Computed values

r²SCAN gives a Zn atom (bonded to 4 O; 3.93 Å from the defect) at an O vacancy (charge 0; the missing O was bonded to 1 Ga and 2 Zn; nearest metals Ga at 1.6 Å, Zn at 1.7 Å, Zn at 2.1 Å, Zn at 2.9 Å and Ga at 3.0 Å) in InGaZnO4 in a low-density amorphous state at 5.24 g/cm³ (remark: not checked against measurements; a learned potential made the glass; includes a lasting rearrangement of the glass; with the core hole its sign may differ) a ΔEB(Zn 1s, initial state) with respect to the pristine-film Zn average of -0.08 eV and a Zn 1s binding energy shift without final-state effects, relative to the same atom in the absence of the defect of 0.03 eV.